Calculated properties

At the PET-OMAD-S (machine-learned potential) level, monoclinic HfCaNa2Te4 (P2/m, no. 10) (-1.6% (001) biaxial strain) shows a volume of 29.1 Å³ per atom.
According to N12, monoclinic YAlO3 (P2_1/m, no. 11) (remark: doubtful: it includes the strain energy of another functional's geometry) has an enthalpy of formation of -2.78 eV atom⁻¹. In the lab, YAlO3 (perovskite, Pnma) shows a formation enthalpy of -1813.4 kJ/mol (298 K).
At the PBEsol level, tetragonal ZnCd2MgTe4 (I-4, no. 82) shows a frequency of the lowest Γ-point optical mode (negative values denote imaginary frequencies) of 39.72 1/cm.
At the MACE-MPA-0 (machine-learned potential) level, CaLaPd6Au4 (Immm) shows a frequency of the lowest Γ-point optical mode (negative values denote imaginary frequencies) of -37.26 1/cm.
At the r2SCAN level, tetragonal PbGaV4 (P4/mmm, no. 123) shows a density ρ of 8.791 g/cc, an average nearest-neighbor distance of 2.611 Å, a length of lattice vector a of 3.216 Å, a length of lattice vector c of 8.779 Å and an average distance from the Pb site to its 10 nearest neighbors of 2.888 Å.
At the PBEsol level, Sc2HfTe4 (Cmmm) (-1% biaxial strain in the (001) plane) shows a volume of 26.3 Å³ per atom.
At the WC level, tetragonal Sn2AgMgSr (I-4m2, no. 119) (+3% uniaxial strain parallel to [001]) shows a N(E) within ~0.2 eV of EF of 0.232 states/eV per atom.
At the PBEsol level, tetragonal AgMgBa (P4/nmm, no. 129) shows a frequency of the lowest Γ-point optical mode (negative values denote imaginary frequencies) of 53.41 1/cm, a 300 K lattice-scattering resistivity in the basal plane of 27.23 μΩ-cm, a c-axis electron-phonon resistivity at 300 K of 94.15 μΩ-cm, an electron-phonon coupling constant λ of 0.578 and a mean free path of electrons at 300 K of 5.174 nm.